Simulation summary

When an A-type neodymium oxide (0001)/PbFCl-type neodymium oxychloride (001) junction is calculated with r2SCAN+rVV10 with HSE06 band edges (remark: 4f levels left out), the valence offset (film less substrate) is 1.70 eV and the conduction offset (film less substrate) is 1.04 eV. We ran r2SCAN+rVV10 with HSE06 band edges on a cubic ruthenium monosilicide (100)/trigonal silica(01-11) junction, coincidence cell 3 and found that its valence offset (film less substrate) is 3.83 eV and its conduction offset (film less substrate) is -3.34 eV. When a rhombohedral yttrium oxyfluoride (0001)/palmierite-type barium orthovanadate (0001) junction is calculated with r2SCAN+rVV10 with HSE06 band edges, the valence offset (film less substrate) is -1.75 eV and the conduction offset (film less substrate) is -0.428 eV. When a rhombohedral sodium lutetium sulfide (10-14)/tetragonal copper indium diselenide (110) junction is calculated with r2SCAN+rVV10 with HSE06 band edges, the valence offset (film less substrate) is -1.27 eV and the conduction offset (film less substrate) is 1.23 eV. When Pnma Sr2Sn(100) on Pca21 ZrO2(100) is calculated with r2SCAN+rVV10 with HSE06 band edges, the valence offset (film less substrate) is 5.12 eV and the conduction offset (film less substrate) is 0.147 eV. When an orthorhombic antimony trisulfide (100)/orthorhombic molybdenum trioxide (100) junction is calculated with r2SCAN+rVV10 with HSE06 band edges, the valence offset (film less substrate) is 2.87 eV and the conduction offset (film less substrate) is 1.45 eV. When a rhombohedral indium monoselenide (0001)/orthorhombic potassium peroxide (111) junction is calculated with r2SCAN+rVV10 with HSE06 band edges, the valence offset (film less substrate) is -0.358 eV and the conduction offset (film less substrate) is -3.47 eV. When a cubic beryllium selenide (110)/tetragonal germanium dioxide (110) junction, coincidence cell 2 is calculated with r2SCAN+rVV10 with HSE06 band edges, the valence offset (film less substrate) is 3.01 eV and the conduction offset (film less substrate) is 2.59 eV. We ran r2SCAN+rVV10 with HSE06 band edges on a rhombohedral potassium lanthanum sulfide (10-14)/hexagonal tungsten diselenide (0001) junction, coincidence cell 2 and found that its valence offset (film less substrate) is -0.415 eV and its conduction offset (film less substrate) is 1.61 eV. When a monoclinic neodymium disulfide (100)/hexagonal molybdenum diselenide (0001) junction is calculated with r2SCAN+rVV10 with HSE06 band edges (remark: 4f levels left out), the valence offset (film less substrate) is -0.597 eV and the conduction offset (film less substrate) is -0.982 eV. When a tetragonal zinc tin phosphide (110)/cubic barium stannate (110) junction is calculated with r2SCAN+rVV10 with HSE06 band edges, the valence offset (film less substrate) is 2.59 eV and the conduction offset (film less substrate) is 1.72 eV. We ran r2SCAN+rVV10 with HSE06 band edges on an orthorhombic zinc silicon nitride (120)/orthorhombic ScAlN2(100) [wurtzite (11-20)] junction and found that its valence offset (film less substrate) is 0.377 eV and its conduction offset (film less substrate) is 1.05 eV. When a cubic ScPdSb(110)/rhombohedral lanthanum aluminate (10-14) junction is calculated with r2SCAN+rVV10 with HSE06 band edges, the valence offset (film less substrate) is 4.38 eV and the conduction offset (film less substrate) is -0.465 eV. When an anti-PbCl2-type cesium sulfide (101)/tetragonal La2Pd2O5(100) junction is calculated with r2SCAN+rVV10 with HSE06 band edges, the valence offset (film less substrate) is 1.22 eV and the conduction offset (film less substrate) is 1.58 eV. When an orthorhombic germanium monosulfide (100)/tetragonal tin dioxide (110) junction is calculated with r2SCAN+rVV10 with HSE06 band edges, the valence offset (film less substrate) is 2.77 eV and the conduction offset (film less substrate) is 1.61 eV. Measurements on the interface of MoTe2 with MoS2 find a valence band offset of 0.9 eV (in size, atomically thin van der Waals heterostructure, XPS and UV-Vis absorption) and a conduction band offset of 0.46 eV (in size, atomically thin van der Waals heterostructure, XPS and UV-Vis absorption). When a rhombohedral molybdenum disulfide (0001)/hexagonal molybdenum ditelluride (0001) junction is calculated with r2SCAN+rVV10 with HSE06 band edges, the valence offset (film less substrate) is -0.312 eV and the conduction offset (film less substrate) is -0.110 eV. We ran r2SCAN+rVV10 with HSE06 band edges on Ibam SiS2(100) on P42/mnm ZnF2(101) and found that its valence offset (film less substrate) is 2.02 eV and its conduction offset (film less substrate) is -0.260 eV. When an orthorhombic distrontium silicide (100)/trirutile magnesium antimonate (101) junction is calculated with r2SCAN+rVV10 with HSE06 band edges, the valence offset (film less substrate) is 3.24 eV and the conduction offset (film less substrate) is 0.761 eV. We ran r2SCAN+rVV10 with HSE06 band edges on a cubic potassium manganese fluoride (110)/cubic gallium antimonide (110) junction, coincidence cell 2 and found that its valence offset (film less substrate) is -3.09 eV and its conduction offset (film less substrate) is 1.37 eV. When I4/mmm Ba3In2O6(001) on F-43m CdTe(100) is calculated with r2SCAN+rVV10 with HSE06 band edges, the valence offset (film less substrate) is -1.47 eV and the conduction offset (film less substrate) is -0.643 eV. We ran r2SCAN+rVV10 with HSE06 band edges on Pm-3m K3OI(110) on Fd-3m La2Zr2O7(110) and found that its valence offset (film less substrate) is 3.00 eV and its conduction offset (film less substrate) is -0.193 eV. We ran r2SCAN+rVV10 with HSE06 band edges on Fm-3m Xe(111) on F-43m InP(111)A, fit 4 and found that its valence offset (film less substrate) is -3.30 eV and its conduction offset (film less substrate) is 2.29 eV. When Pa-3 MgTe2(110) on Pn-3m Cu2O(110) is calculated with r2SCAN+rVV10 with HSE06 band edges, the valence offset (film less substrate) is 0.107 eV and the conduction offset (film less substrate) is -0.103 eV. We ran r2SCAN+rVV10 with HSE06 band edges on a trigonal tin disulfide (0001)/half-Heusler yttrium platinum antimonide (110) junction and found that its valence offset (film less substrate) is -2.13 eV and its conduction offset (film less substrate) is -0.488 eV. When a zircon-type gadolinium vanadate (100)/tetragonal yttrium phosphate (100) junction is calculated with r2SCAN+rVV10 with HSE06 band edges (remark: 4f levels left out), the valence offset (film less substrate) is -0.0786 eV and the conduction offset (film less substrate) is -3.49 eV. We ran r2SCAN+rVV10 with HSE06 band edges on P3121 BaZnO2(10-10) on P63/mmc WSe2(0001) and found that its valence offset (film less substrate) is -0.862 eV and its conduction offset (film less substrate) is 1.70 eV. When an orthorhombic TlAgTe(100)/monoclinic arsenic telluride (100) junction is calculated with r2SCAN+rVV10 with HSE06 band edges, the valence offset (film less substrate) is 0.335 eV and the conduction offset (film less substrate) is 0.549 eV. We ran r2SCAN+rVV10 with HSE06 band edges on a cubic cadmium telluride (110)/monoclinic strontium dialuminate (001) junction and found that its valence offset (film less substrate) is 2.31 eV and its conduction offset (film less substrate) is -1.99 eV. When a tetragonal silver orthosilicate (111)/ferroelectric orthorhombic hafnium oxide (110) junction is calculated with r2SCAN+rVV10 with HSE06 band edges, the valence offset (film less substrate) is 1.05 eV and the conduction offset (film less substrate) is -3.20 eV. We ran r2SCAN+rVV10 with HSE06 band edges on a hexagonal tungsten disulfide (0001)/cubic xenon(111) junction, coincidence cell 2 and found that its valence offset (film less substrate) is 2.58 eV and its conduction offset (film less substrate) is -2.89 eV. We ran r2SCAN+rVV10 with HSE06 band edges on Fdd2 PtF4(010) on Cmc21 Si2N2O(110), fit 2 and found that its valence offset (film less substrate) is -0.539 eV and its conduction offset (film less substrate) is -3.89 eV. We ran r2SCAN+rVV10 with HSE06 band edges on an orthorhombic dicalcium silicate (100)/cubic gallium antimonide (110) junction and found that its valence offset (film less substrate) is -2.49 eV and its conduction offset (film less substrate) is 2.83 eV.